DFT results

compound, case, functional, remark, defect-induced Bader electron gain of the bottom electrode's own atoms, Bader electron transfer from the defect to the top electrode atoms, q_Bader of the moved O [e], "depth of the moved O inside the electrode, from its first metal plane [angstrom]"
"Ru/o-Hf₀.₅Zr₀.₅O₂/Ru stack in short circuit ((001)-oriented Pca2_1 film, (0001)-oriented metal)", "8 cation planes thick, ordered alloy, hcp Ru strained to fit the film, abrupt single-domain model, polarization counted from cubic fluorite, polarized from bottom to top, with one O moved from the film's outermost layer into the electrode at the bottom interface, one per 79 Å², neutral cell", r²SCAN+rVV10, not checked against measurements; the electrode is strained by up to 5.9%, -0.02, 0.03, -0.91, 0.50
a shorted capacitor of polar (Pca21) Hf0.5Zr0.5O2 (001) between Nb-ended NbN(111) electrodes, "8 cation planes thick, ordered alloy, rock-salt NbN strained to fit the film, abrupt single-domain model, polarization counted from cubic fluorite, polarized from bottom to top, with one O moved from the film's outermost layer into the electrode at the top interface, one per 79 Å², neutral cell", r²SCAN+rVV10, not checked against measurements; an electrode reconstructed, 0.03, -0.66, -1.38, 1.60